LiTlBaMgF6 [F-43m] / hybrid DFT (HSE06) / magnetic moment 0.0 μB/atom
hexagonal Mn₃Fe₃GeAs₂ [P6̄2m, hexagonal] / DFT (r2SCAN) / magnetic moment 0.0 μB/atom
rhombohedral PbGePo₂ [R3m, rhombohedral] / r²SCAN+rVV10 / magnetic moment 0.0 μB/atom
rhombohedral Tl₃SbS₃ [R3m, rhombohedral] / DFT-PBE / magnetic moment 0.0 μB/atom
cubic Na₄SiSe₄ [P4̄3n, cubic] / r²SCANh / magnetic moment 0.0 μB/atom
tetragonal Sr₂Pb₂EuCu₃O₈ [P4/mmm, tetragonal] / DFT (r2SCAN) / magnetic moment 0.0 μB/atom
rhombohedral NaCa₃RuO₆ [R3̄c, rhombohedral] / DFT (r2SCAN) / magnetic moment 0.0 μB/atom
triclinic Ni₃F₁₀ [P1̄, triclinic] / r²SCAN+U / magnetic moment 0.2 μB/atom
Li2CuP [P63/mmc] / DFT-PBE / magnetic moment 0.0 μB/atom
monoclinic MnFe(CO₃)₂ [P2/c, monoclinic] / DFT (r2SCAN) / magnetic moment 0.0 μB/atom
trigonal KNi₂S₃ [P3̄m1, trigonal] / r²SCAN+rVV10 / magnetic moment 0.0 μB/atom
tetragonal KAuCl₃ [I4/mmm, tetragonal] / r²SCAN+rVV10 / magnetic moment 0.0 μB/atom
LiAlTe2 [I-42d] / DFT-PBE / magnetic moment 0.0 μB/atom
tetragonal Cs₂NiI₄ [I4/mmm, tetragonal] / r²SCAN+U / magnetic moment 0.0 μB/atom
tetragonal BaCu₂Se₂ [I4/mmm, tetragonal] / r²SCAN+rVV10 / magnetic moment 0.0 μB/atom
monoclinic Na₂CdIrO₄ [C2/m, monoclinic] / DFT (r2SCAN) / magnetic moment 0.1 μB/atom
rhombohedral lutetium oxyfluoride (LuOF) [R3̄m, rhombohedral] / rev-vdW-DF2 / magnetic moment 0.0 μB/atom
tetragonal AcRhGe₃ [I4mm, tetragonal] / DFT (r2SCAN) / magnetic moment 0.0 μB/atom
monoclinic Ba₂CoTaO₆ [C2/m, monoclinic] / r²SCAN+U / magnetic moment 0.0 μB/atom
tetragonal Ba₂As [I4/mmm, tetragonal] / r²SCAN+rVV10 / magnetic moment 0.0 μB/atom
monoclinic ordered Cs₀.₅Na₀.₅FeO₂ [Pc, monoclinic] / DFT (r2SCAN) / magnetic moment 0.0 μB/atom
orthorhombic NaAuCO₃ [Cmmm, orthorhombic] / HSE06+D3 / magnetic moment 0.0 μB/atom
MgSc2SiO6 [R3] / DFT (r2SCAN) / magnetic moment 0.0 μB/atom
Ba2BiScO6 [Fm-3m] / r²SCANh / magnetic moment 0.0 μB/atom